Task: estimate the HSE06 hybrid DFT result for MgOsO4 [Cmmm, No. 65].
Answer: calculated least direct gap 1.72 eV, calculated band gap with spin-orbit coupling 1.82 eV and calculated least direct gap with spin-orbit coupling 1.82 eV

Task: estimate the r2SCAN meta-GGA result for SrCaZn [P4/nmm].
Answer: electrons per atom (filled shells, Zn 3d) 10 and band centre from the Fermi level (filled shells, Zn 3d) -7.11 eV